Calculated properties

With RPBE//r2SCAN+rVV10, we obtain for a full inhibitor layer of bis(dimethylamino)dimethylsilane (bound by SiMe2(NMe2)2 → SiC4H12N* + C2H6N*) on W (110), bare (1.48 nm² supercell, coverage of 1.3 molecules/nm²) (remark: r2SCAN+rVV10 missed its lab check on layers' densities and losses) an average energy change of the reaction per molecule of -0.36 eV and an energy change on re-adsorption of the most loosely bound inhibitor molecule of 0.07 eV.
With RPBE//r2SCAN+rVV10, we obtain for H2O adsorbed on a full inhibitor layer of acetic acid (bound by AcOH → C2H3O2* + ½ H2; 7.6 per nm²) on Ru (0001), bare (1.57 nm² surface unit cell) (remark: r2SCAN+rVV10 missed its lab check on layers' densities and losses; includes a rearrangement of the surface) an E_ads of the molecule (negative = bound) of 0.76 eV.
Calculations on a surface Al atom (bonded to 3 O, and to Cl of the adsorbate; 0.4 Å above the adsorbate-free surface's top heavy atom; one of 3 alike) beside the adsorbed product of the step MoCl5 → MoCl4* + Cl* on bare α-Al2O3(0001) (coverage 0.73 per nm²) with HSE06 ΔSCF on r2SCAN+rVV10 geometries (remark: its lab check passed, but had no case like this; the product may have lower forms) yield a XPS chemical shift of Al 2p3/2 from the substrate component of 0.39 eV.
With PBEsol, we obtain for a freestanding 1.78 nm (0001) film of Co (space group #194) (9 atomic layers thick, [112̄0] transport at 300 K, states projected onto atom-centered spheres) a ballistic conductance projected onto layer 1 from the top, normalized to the total of 12.6 %, a ballistic conductance projected onto layer 2 from the top, normalized to the total of 9.5 %, a ballistic conductance projected onto layer 3 from the top, normalized to the total of 12.2 %, a ballistic conductance projected onto layer 4 from the top, normalized to the total of 10.1 % and a ballistic conductance projected onto layer 5 from the top, normalized to the total of 11.2 %.
With LAK ΔSCF on r2SCAN geometries, we obtain for an In atom (with a share of the trapped electrons; neighbours O at 2.15, 2.17, 2.24 and 2.28 Å; nearest metal In at 3.05 Å; 2.03 Å from the defect) at an O vacancy (charge 0; the missing O was bonded to 4 In; nearest metals In at 2.0 Å, In at 2.0 Å, In at 2.5 Å, In at 3.0 Å and Zn at 3.4 Å) in amorphous In-Ga-Zn oxide (In:Ga:Zn = 10:1:1) (remark: not checked against measurements; a learned potential made the glass; it may ionize in a larger cell) an indium 3d core-level binding energy minus its mean value in the film without defects of -0.56 eV.
With transition-state theory with Eckart tunneling on ωB97M-V//ωB97X-D3(BJ), we obtain for the gas-phase reaction SiCl3(CH2CH2CH3) + Si(OH)(OSiH3)3 → Si(OSiH3)3(OSiCl2(CH2CH2CH3)) + HCl (second reactant: a molecular model of a lone silanol; surface modeled: silica) (remark: not checked against measurements; part of the path wasn't followed, so the barrier may be higher) a log10 of the ratio of reaction rate to collision rate at 100 °C in the high-pressure limit of -15.7, a log10 of the ratio of reaction rate to collision rate at 200 °C in the high-pressure limit of -14.2, a log10 of the ratio of reaction rate to collision rate at 300 °C in the high-pressure limit of -13.2 and a log10 of the ratio of reaction rate to collision rate at 400 °C in the high-pressure limit of -12.4.
With ωB97M-V/SMD//B3LYP-D4, we obtain for the aqueous oxidation of the Ge-Ge bond of GeH2(GeH3)-GeH3 (a cluster model of germanium) by H2O2 with F⁻ (3 further explicit waters, etchant at 1 mol/L, its parts already together, one-step oxidation) (remark: this method missed its lab check) a relative Gibbs energy of the pre-reactive complex (25 °C, separated reactants as zero) of 21.2 kJ mol⁻¹ and a ΔG_PC relative to isolated reactants (T = 25 °C) of -318.3 kJ mol⁻¹.
With transition-state theory on r2SCAN+rVV10, we obtain for a single adatom of Mn on a one-layer-thick MoS₂ sheet (remark: this method missed its lab check on barriers; functionals disagree on its spin) a per-path rate constant for hopping in the lowest-barrier direction at 25 °C of 9.7e+08 s⁻¹, a per-path rate constant for hopping in the lowest-barrier direction at 100 °C of 5.2e+09 s⁻¹, a per-path rate constant for hopping in the lowest-barrier direction at 250 °C of 3.6e+10 s⁻¹ and a per-path rate constant for hopping in the lowest-barrier direction at 400 °C of 1e+11 s⁻¹.
With transition-state theory on ωB97M-V//r2SCAN+rVV10, we obtain for the reaction Mo(CO)6 → Mo(CO)5* + CO on amorphous HfO2 with 6.7 OH per nm² (1.19 nm² cell, gas at 10 Pa) (remark: r2SCAN+rVV10 missed its lab check on sticking probabilities; one patch of a glass that a learned potential made) a log10 of the net rate per site in s⁻¹ at 150 °C, ignoring competing reactions of -5.2, a log10 of the net rate per site in s⁻¹ at 250 °C, ignoring competing reactions of -4.2, a log10 of the net rate per site in s⁻¹ at 350 °C, ignoring competing reactions of -3.6 and a log10 of the net rate per site in s⁻¹ at 450 °C, ignoring competing reactions of -3.1.
Calculations on an O atom (of a hydroxyl; neighbours Ga at 1.87 Å (which has 4 O), Zn at 1.98 Å (4 O); H at 0.987 Å; 0.99 Å from the defect) at interstitial H (charge +1; as a hydroxyl; nearest metals Zn at 2.4 Å, Ga at 2.4 Å, In at 2.4 Å, Ga at 2.8 Å and In at 2.8 Å) in amorphous In-Ga-Zn oxide (In:Ga:Zn = 1:2:1) with LAK with a full core hole on r2SCAN geometries (remark: such values missed their lab check; a learned potential made the glass) yield an O K-edge XAS onset shift vs. the same atom in the defect-free structure of 1.89 eV and a ΔE_centroid (O K-edge XAS, relative to the same atom without the defect) of 1.00 eV.
With HSE06, we obtain for wurtzite Al₀.₈₃Sc₀.₁₇N doped with 12.5% La on the cation sites (stress-free, Al₃₄Sc₈La₆N₄₈ SQS supercell, one configuration) (remark: the same calculation in r2SCAN+rVV10 missed its lab check) a high-frequency relative permittivity ε_∞ perpendicular to c of 5.01 and an electronic dielectric constant along [0001] of 5.17.
With scalar-relativistic r2SCAN, we obtain for an isolated pair of neutral Se and I atoms (lowest electronic state found, spin-unrestricted) a ⟨S²⟩ at 1.3 Å of 0.76, a ⟨S²⟩ at 1.4 Å of 0.76, a ⟨S²⟩ at 1.5 Å of 0.76, a ⟨S²⟩ at 1.6 Å of 0.76, a ⟨S²⟩ at 1.8 Å of 0.76 and a ⟨S²⟩ at 2 Å of 0.76.
With LDA, we obtain for HfO₂ + 6.25 at.% Nd (cation basis), orthorhombic Pbca, antipolar, with 1.56% of O sites empty to balance the dopant charge (stress-free, Hf₃₀Nd₂O₆₃ SQS supercell, one configuration) (remark: not checked against measurements) a ΔE relative to the polar Pca2_1 phase of -9.6 meV per formula unit.
Calculations on an In atom (neighbours O at 2.14, 2.16, 2.22, 2.22 and 2.32 Å; H at 1.87 Å; nearest metal In at 3.17 Å; 1.87 Å from the defect) at interstitial H (charge -1; as H on metal; nearest metals In at 1.9 Å, In at 2.3 Å, In at 2.7 Å, In at 3.2 Å and Ga at 3.4 Å) in amorphous In-Ga-O with In:Ga = 1:1 with HSE06 on r2SCAN geometries (remark: such values missed their lab check, which had only other elements; a learned potential made the glass; usually not the lowest form at this charge) yield a ¹¹⁵In nuclear quadrupole coupling constant (C_Q) of -186 MHz and an EFG asymmetry parameter η of 0.12.
Calculations on the CsCl-type IrAl Σ3 (110)/(114)[11̄0] asymmetric tilt boundary with PBEsol + Landauer transport (remark: the same calculation in r2SCAN missed its lab check on pure metals' clean boundaries) yield an area-specific resistance of 9.33 fΩ m², a mean electron reflectance with the (110) grain as the incident side of 75.0 %, a mean electron reflectance with the (114) grain as the incident side of 75.7 % and a G/A (Landauer) of 0.08079 ×10¹⁵ S/m².
With ωB97M-V//ωB97X-D3(BJ), we obtain for the gas-phase dissociative electron attachment e⁻ + ZnMeEt → ZnEt + CH3⁻ (remark: not checked against measurements) a thermodynamic threshold energy at 0 K of 3.06 eV.
Calculations on an O atom (neighbours Ga at 1.90 Å (which has 4 O), Zn at 1.97 Å (3 O), Zn at 2.05 Å (4 O), Zn at 2.13 Å (4 O); 3.48 Å from the defect) at interstitial H (charge -1; as H on metal; nearest metals Zn at 1.7 Å, Zn at 1.9 Å, Zn at 2.3 Å, Zn at 2.8 Å and Zn at 3.0 Å) in amorphous Ga-Zn-O with Ga:Zn = 1:1 with r2SCAN (remark: not checked against measurements; a learned potential made the glass; usually not the lowest form at this charge; includes a lasting rearrangement of the glass; without the cell's charged background, about 0.2 eV higher per unit of positive charge; with the core hole its sign may differ) yield an O 1s binding energy shift in the initial-state approximation, relative to the O mean in the pristine film of 0.40 eV and a change in the atom's initial-state O 1s binding energy on introducing the defect of 0.32 eV.
Calculations on TiBr₄ on the 0.25 ML fcc-O (2×2) precovered Ir(111) surface (molecular adsorbate, areal density 0.98 nm⁻²) with r2SCAN+rVV10 (remark: not checked against measurements; at best metastable, as a reacted form is lower in r2SCAN+rVV10; a bond of the surface opens) yield an adsorption energy, defined as E(adsorbate/surface) − E(surface) − E(free adsorbate) of -3.10 eV.
With PBE0-D3(BJ)//ωB97X-D3(BJ), we obtain for the gas-phase EI fragmentation pathway HCS + e⁻ → CH + S⁺ + 2e⁻ (remark: not checked against measurements) a thermodynamic threshold energy at 0 K of 16.57 eV.
Calculations on the extrinsic Frank partial in CdTe (space group #216) (Burgers vector b = 1/3⟨111⟩, dislocation line ∥ ⟨110⟩, stacking fault plane (111), most stable core found, periodic dipole array, core–core distance 24 Å) with r2SCAN (remark: not checked against measurements) yield a shortest Cd–Te bond at the Te dislocation core of 2.69 Å, a largest Cd–Te bond distance at the Te core of 3.06 Å, a minimum Te-Te bond length at the Te core of 2.75 Å and a max. Te-Te bond length, Te core of 2.81 Å.
Calculations on the ligand transfer O* + NbCl5 → O-NbCl4* + Cl*, which hands Cl to a top In atom (originally bonded to 5 O) on bare bixbyite In2O3(111) (1.78 nm² cell) with transition-state theory on ωB97M-V//r2SCAN+rVV10 (remark: not checked against measurements; a higher saddle may lie on the way) yield a log10 of the first-order rate constant in s⁻¹ for reaction of the adsorbed reactant at 150 °C of -0.3, a log10 of the first-order rate constant in s⁻¹ for reaction of the adsorbed reactant at 250 °C of 2.0 and a log10 of the first-order rate constant in s⁻¹ for reaction of the adsorbed reactant at 350 °C of 3.6.
Calculations on a Zn atom (bonded to 4 O; 3.20 Å from the defect) at an O vacancy holding one H (charge +1; as H on metal; the missing O was bonded to 2 In, 1 Ga and 1 Zn; nearest metals Zn at 2.0 Å, In at 2.1 Å, Ga at 2.3 Å, In at 2.5 Å and Zn at 3.2 Å) in amorphous In-Ga-Zn-O (In:Ga:Zn = 3:1:2) with r2SCAN (remark: such values missed their lab check; a learned potential made the glass) yield a ⁶⁷Zn NQCC (C_Q) of -20.2 MHz and an EFG asymmetry parameter η of 0.77.
With HSE06 on r2SCAN geometries, we obtain for a Zn atom (bonded to 4 O; 3.48 Å from the defect) at an O vacancy holding one H (charge -1; as H on metal; the missing O was bonded to 1 In, 1 Ga and 1 Zn; nearest metals Zn at 1.6 Å, Ga at 2.0 Å, In at 2.5 Å, Ga at 3.2 Å and Zn at 3.7 Å) in underdense amorphous InGaZnO₄ of density 4.75 g/cm³ (remark: such values missed their lab check; a learned potential made the glass; metals trap two of the electrons, and in HSE06 such forms are almost never as stable as charge +1) a ⁶⁷Zn NQCC (C_Q) of 33.3 MHz.
With optB88-vdW//r2SCAN+rVV10, we obtain for the reaction [C4H9S]* + Ru(tmm)(CO)3 → [C4H9S]Ru(tmm)(CO)2* + CO (Ru(tmm)(CO)3 = tricarbonyl(trimethylenemethane)ruthenium) at a full inhibitor layer of butanethiol (bound by BuSH + OH* → C4H9S* + H2O; 3.1 per nm²) on amorphous Ta₂O₅ with 4.7×10¹⁴ OH/cm² (1.27 nm² surface unit cell) (remark: not checked against measurements; an unconfirmed saddle; one patch of a glass that a learned potential made; the slab has a lower form) an apparent activation energy relative to the separated reactants of 1.02 eV and an E_a from the adsorbed state of 1.87 eV.
With LDA, we obtain for wurtzite-type Al₀.₇₅Sc₀.₂₅N substituted with zinc on 12.5% of the cation sites and compensating nitrogen vacancies on 4.17% of the nitrogen sites (stress-free, Al₃₀Sc₁₂Zn₆N₄₆ SQS supercell, one configuration) a low-frequency dielectric constant for E ⊥ c, clamped cell of 9.99 and a static dielectric constant along c at fixed strain of 14.63.
With B2GP-PLYP-D3(BJ)//ωB97X-D3(BJ), we obtain for Cl atom loss from gaseous NbFCl₂ to form NbFCl (remark: not checked against measurements) a BDE(0 K) of 4.40 eV.
With rev-vdW-DF2, we obtain for the elementary step RhCl* + H* ⟶ Rh* + HCl* on Al/Rh-terminated RhAl(110) (remark: this method puts whole depositions too far uphill) a reaction energy with each species adsorbed separately of 1.43 eV.
Calculations on Cu at the Mo Σ3 (111) symmetric tilt GB with [11̄0] tilt axis (bcc) (one impurity atom per 0.69 nm²) with r2SCAN (remark: not checked against measurements) yield an E(solute at its most stable site on either fracture surface) − E(solute on a substitutional site in bulk Mo) of -1.37 eV.
With r2SCAN with semicore states, we obtain for an O atom (bonded to 4 Zn at 1.91 to 2.08 Å) in amorphous In-Zn-O with In:Zn = 1:3 (undefected host, quenched structure no. 3) (remark: such values missed their lab check; a learned potential made the glass) a ¹⁷O quadrupole coupling C_Q (eQV_zz/h) of -1.83 MHz.
Calculations on a Zn atom (bonded to 4 O; 3.16 Å from the defect) at interstitial H (charge -1; as H on metal; nearest metals Zn at 1.6 Å, In at 2.1 Å, Zn at 2.5 Å, Ga at 2.5 Å and Zn at 3.2 Å) in amorphous In-Ga-Zn oxide (In:Ga:Zn = 2:1:2) with HSE06 on r2SCAN geometries (remark: such values missed their lab check; a learned potential made the glass; usually not the lowest form at this charge; includes a lasting rearrangement of the glass) yield a ⁶⁷Zn NQCC (C_Q) of 13.9 MHz.
With HSE06 ΔSCF on r2SCAN+rVV10 geometries, we obtain for an Al atom (bonded to 2 C and Cl, and to O of the surface) of intact adsorbed AlMe2Cl on a-SiO₂ with OH coverage of 4.1 nm⁻² (surface coverage 0.69 nm⁻²) (remark: not checked against measurements; one small patch, and a learned potential made the glass; the surface is metastable, as it has a lower form) an Al 2p3/2 core-level shift with respect to Al bound to 2 C and Cl in gaseous dimethylaluminum chloride of -1.62 eV.
Calculations on Ni5Ge3 (space group C2/c) (r2SCAN structure, axes c < b < a) with HSE06 + Boltzmann transport with a constant mean free path (remark: the same calculation in r2SCAN missed its lab check) yield a n_H(295 K) from the magnitude of the mean Hall coefficient of 5.49 ×10²² cm⁻³ and a Hall mobility μ_H at 295 K per nanometer of mean free path of 0.791 cm²/Vs.